* Zn4S2SeTe (P-4m2), neutral Se vacancy, 32-atom cell, from the pure elements: DFT-HSE06 formation energy 3.9 eV
* La2Mn3ZnGe4 (P-4m2), neutral Ge vacancy (next to 1 Ge and 4 Mn), 30-atom cell, from the pure elements: DFT-r2SCAN (remark: doubtful) formation energy 2.4 eV
* Ta2WCN2 (P1, triclinic), neutral point defect Vac_{W}, 36-atom cell, chemical potentials of the pure elements: DFT-PBEsol formation energy 4.0 eV
* Sr5Ag3 (Fmmm, orthorhombic), neutral point defect Ag_{i}, Sr-rich environment, 32 atoms per supercell: DFT-HSE06 (remark: doubtful: it includes the strain energy of another functional's geometry) formation energy 1.1 eV
* MgLaZnIn2 (I-4m2, tetragonal), neutral point defect Vac_{Mg}, 25-atom cell, chemical potentials of the pure elements: DFT (LDA) (remark: doubtful: it includes the strain energy of another functional's geometry) formation energy 0.8 eV
* TaMn2S6 (C2/m), neutral H interstitial, 27-atom cell, from the pure elements: PET-OMat-S (machine-learned potential) (remark: doubtful: it includes the strain energy of another functional's geometry) formation energy 0.2 eV
* Hf2Se3Te (C2/m, monoclinic), neutral point defect Vac_{Se} (site 2 of 3), 24-atom cell, chemical potentials of the pure elements: DFT-r2SCAN (remark: doubtful: it includes the strain energy of another functional's geometry) formation energy 4.3 eV
* In8P3AsSb4 (Pm), neutral In vacancy (site 7 of 8), 32-atom cell, from the pure elements: OFR2 (remark: doubtful: it includes the strain energy of another functional's geometry) formation energy 3.2 eV